HSE06-D3(BJ)//r²SCAN+rVV10 run on a-AlOF, reaction Al* + 3 F* + 3 Zn(C2H5)2(g) → Al vacancy + Al(C2H5)3(g) + 3 ZnF(C2H5)(g) at a top Al atom (originally bonded to 4 F and 2 O), for a reconstructed variant of the surface, lateral cell area 1.39 nm² (remark: r2SCAN+rVV10 missed its lab check on which materials etch; one site of one small amorphous model) finished: total reaction energy per atom removed = 7.49 eV
r²SCAN+rVV10 run on adsorbate-free amorphous Al2O3, reaction Al* + 3 CF3COOH(g) → Al vacancy holding 3 H + Al(CF3COO)3(g) at a top Al atom (originally bonded to 3 O), surface unit cell of 1.11 nm² (remark: this method missed its lab check on which materials etch; one patch of a glass that a learned potential made) finished: total reaction energy per atom removed = -2.82 eV
RPBE//r²SCAN+rVV10 run on β-ZrF4(100), reaction Zr* + 4 F* + 3 C2H6(g) → Zr vacancy + ZrF(C2H5)3(g) + 3 HF(g) at a top Zr atom (originally bonded to 6 F), 1.54 nm² cell (remark: r2SCAN+rVV10 missed its lab check on which materials etch) finished: total reaction energy per atom removed = 8.33 eV
r²SCAN+rVV10 run on amorphous HfO2 with 6.7 F per nm², reaction Hf* + 4 F* + H2(g) → Hf vacancy + HfHF3(g) + HF(g) at a top Hf atom (originally bonded to 5 F and 1 O), 1.19 nm² cell (remark: this method missed its lab check on which materials etch; one patch of a glass that a learned potential made; the surface is metastable, as it has a lower form) finished: total reaction energy per atom removed = 6.47 eV
rev-vdW-DF2//r²SCAN+rVV10 run on amorphous HfOF2, reaction Hf* + 4 F* + 3 HCl(g) → Hf vacancy + HfFCl3(g) + 3 HF(g) at a top Hf atom (originally bonded to 6 F), 1.39 nm² cell (remark: r2SCAN+rVV10 missed its lab check on which materials etch; one site of one small amorphous model) finished: total reaction energy per atom removed = 2.88 eV
ωB97M-V//r²SCAN+rVV10 run on bulk solid AgCl (Fm-3m), etch reaction AgCl(s) + SMe2(g) → AgCl(SMe2)(g) (remark: only r2SCAN+rVV10 has a lab check's verdict) finished: total reaction energy per atom removed = 1.07 eV
HSE06-D3(BJ)//r²SCAN+rVV10 run on (01-12)-oriented InF3 surface, reaction In* + 3 F* + CO(g) → In vacancy + InF3(CO)(g) at a top In atom (originally bonded to 6 F), surface unit cell of 1.17 nm² (remark: not checked against measurements) finished: total reaction energy per atom removed = 4.36 eV
rev-vdW-DF2//r²SCAN+rVV10 run on bulk HfF4 (C2/c), etch reaction HfF4(s) + 2 CF3COOH(g) → HfF2(CF3COO)2(g) + 2 HF(g) (remark: only r2SCAN+rVV10 has a lab check's verdict) finished: total reaction energy per atom removed = 2.48 eV
HSE06-D3(BJ)//r²SCAN+rVV10 run on fluorinated monoclinic ZrO2(-111), with 18.0 F per nm², reaction Zr* + 4 F* + Ga(NMe2)3(g) → Zr vacancy + ZrF3(NMe2)(g) + GaF(NMe2)2(g) at a top Zr atom (originally bonded to already come out onto the surface, 6.4 Å from its site, and has 6 F), in a rebuilt form of the surface, 1.33 nm² cell (remark: r2SCAN+rVV10 missed its lab check on which materials etch; the surface has many rebuilt forms, and lower ones may exist; the surface is metastable, as it has a lower form) finished: total reaction energy per atom removed = 2.84 eV
ωB97M-V//r²SCAN+rVV10 run on MgCl2(10-14), reaction Mg* + 2 Cl* + CH3CN(g) → Mg vacancy + MgCl2(CH3CN)(g) at a top Mg atom (originally bonded to 5 Cl), 1.56 nm² cell (remark: not checked against measurements) finished: total reaction energy per atom removed = 2.31 eV
ωB97M-V//r²SCAN+rVV10 run on bulk ZnCl2 (Pna21), etch reaction ZnCl2(s) + 2 PMe3(g) → ZnCl2(PMe3)2(g) (remark: only r2SCAN+rVV10 has a lab check's verdict) finished: total reaction energy per atom removed = -0.44 eV
ωB97M-V//r²SCAN+rVV10 run on β-ZrF4(100) with one added ZrF4 unit, reaction Zr* + 4 F* + NH3(g) → ZrF4(NH3)(g) at the added Zr atom (originally bonded to 6 F), 1.54 nm² cell (remark: not checked against measurements) finished: total reaction energy per atom removed = 1.00 eV
r²SCAN+rVV10 run on fluorinated monoclinic ZrO2(-111), with 18.0 F per nm², reaction Zr* + 4 F* + 3 Hhfac(g) → Zr vacancy + ZrF(hfac)3(g) + 3 HF(g) at a top Zr atom (originally bonded to already come out onto the surface, 6.4 Å from its site, and has 6 F), in a rebuilt form of the surface, 1.33 nm² cell (remark: this method missed its lab check on which materials etch; the surface has many rebuilt forms, and lower ones may exist; the surface is metastable, as it has a lower form) finished: total reaction energy per atom removed = 2.02 eV
rev-vdW-DF2//r²SCAN+rVV10 run on ZnF2(110) slab with one more ZnF2 unit, reaction Zn* + 2 F* + HCl(g) → ZnFCl(g) + HF(g) at the added Zn atom (originally bonded to 5 F), surface unit cell of 1.65 nm² (remark: r2SCAN+rVV10 missed its lab check on which materials etch) finished: total reaction energy per atom removed = 1.17 eV
HSE06-D3(BJ)//r²SCAN+rVV10 run on a-AlF3, reaction Al* + 3 F* + 3 SiH4(g) → Al vacancy + AlH3(g) + 3 SiH3F(g) at a top Al atom (originally bonded to 5 F), surface unit cell of 1.39 nm² (remark: r2SCAN+rVV10 missed its lab check on which materials etch; one site of one small amorphous model) finished: total reaction energy per atom removed = 5.75 eV
rev-vdW-DF2//r²SCAN+rVV10 run on bulk solid LaF3 (P-3c1), etch reaction LaF3(s) + 3 H(Me2amd)(g) → La(Me2amd)3(g) + 3 HF(g) (Me2amd = N,N'-dimethylacetamidinate) (remark: only r2SCAN+rVV10 has a lab check's verdict) finished: total reaction energy per atom removed = 5.77 eV